First-principles data

compound	symmetry	case	functional	substitution energy E_sub [eV]
Ti₂WNi	Fm3̄m, No. 225	zirconium-on-titanium substitution (Zr_Ti), on 1 of 16 sublattice sites	GGA-PBEsol	0.52